First-principles data

[HSE06] diamond (carbon), magnesium substitutional next to interstitial hydrogen, total magnetization (μB): 1 for q = 0, 0 for q = -1: mass-weighted displacement ΔQ between the charge states (0/-1) = 0.38 amu^½ Å, largest displacement of an atom between the charge states (0/-1) = 0.07 Å
[optB88-vdW//rev-vdW-DF2] SiHOC(CH3)(CHC(CH3)(O)) on the (111) surface of platinum (remark: the same calculation in rev-vdW-DF2 missed its lab check): formation energy (against CH4(g), H2O(g), SiH4(g) and H2(g)) = 1.78 eV
[r2SCAN] clean In0.5Ga0.5As(110) surface, recoil ejection of As from the surface, outward kick perpendicular to the surface on the As atom (2 As-Ga plus 1 As-In surface bonds, 0.18 Å below the top atom), 1.46 nm² supercell at 0 K (remark: not checked against measurements): frozen-atom removal energy (to take neutral As far away with every atom frozen) = 5.51 eV
[LDA on r2SCAN+rVV10 geometries] freestanding Hf0.5Zr0.5O2 membrane with (111) faces and 5 cation layers, derived from the centrosymmetric Pbcn polymorph, indexed using lattice parameters 4.9, 5.7 and 5.2 Å, Hf planes alternating with Zr planes, 2 exchange(s) of type O → 2 F per 48 Å² on each of the two surfaces (remark: not checked against measurements): surface energy (mean of both faces, relative to the crystal and free HF and H2O at 0 K) = -0.2 J/m², energy relative to the bulk monoclinic (P21/c) phase and free HF and H2O at 0 K = 140.7 meV per cation, energy of the crystal that it was cut from relative to the bulk monoclinic (P21/c) phase = 194.4 meV per cation, magnitude of the difference between its faces' vacuum levels = 0.05 eV
[DD-PBE0 on HSE06 geometries] 4H-silicon carbide, magnesium replacing silicon next to nitrogen replacing carbon, 4H polytype, charge +1, spin 1, on the hexagonal site of C and the quasi-cubic site of Si, about Cs symmetry, nucleus: Si with 4 C at 1.85 to 1.88 Å, 1.85 Å from the atom with the most spin, mean of 2 alike, the higher in isotropic coupling's size of 2 such (remark: the isotropic part lacks core polarization): isotropic ²⁹Si hyperfine coupling a = 12.0 MHz, axial ²⁹Si hyperfine coupling b (A∥ = a + 2b) = 0.23 MHz
[HSE06 ΔSCF on r2SCAN+rVV10 geometries] OH-terminated amorphous HfO2 (6.7 OH nm⁻²), Si atom (in I3Si; bonded to 3 I, and to O of the surface) of reacted SiI4 (split into I3Si (on O) and I (on Hf)), at a coverage of 0.84/nm² (remark: its lab check passed, but had no case like this; one small patch, and a learned potential made the glass; other products may be lower): core-level Si 2p3/2 binding energy (from the vacuum level of the adsorbate-free surface, calibrated to one measured line) = 107.02 eV
[r2SCAN on r2SCAN+rVV10 geometries] clean MgO(100), surface O atom (bonded to 4 Mg, and to Sn of the adsorbate; 0.4 Å above the adsorbate-free surface's top heavy atom) beside intact adsorbed Sn(NMe2)4, at a coverage of 0.71/nm²: Bader charge of O (ground state) = -1.56 e, Bader charge of O (with the core hole, counting its charge) = -0.93 e
[r2SCAN on HSE06 geometries] beta-silicon nitride, interstitial iridium, charge +2, spin 1/2, about Ci symmetry, nucleus: Si with 4 N at 1.71 to 1.76 Å, 3.51 Å from the atom with the most spin, mean of 2 alike: net spin on the atom (in its Voronoi cell) = 0.003 electrons